Simulation summary

HfZrN2 (P63/mmc) by DFT-PBEsol → DOS within ~0.2 eV of E<sub>F</sub> 0.113 states/eV per atom, G<sub>Hill</sub> 189.0 GPa, aggregate Young's modulus Y (VRH) 460.0 GPa, second-order elastic constant C<sub>11</sub> 524.2 GPa, second-order elastic constant C<sub>12</sub> 136.8 GPa, second-order elastic constant C<sub>13</sub> 151.9 GPa